Computed values

- Au3TaTe4 in P-43m: r2SCAN+rVV10 Au phonon band center 72 cm^-1, Ta phonon band center 131 cm^-1, Te phonon band center 126 cm^-1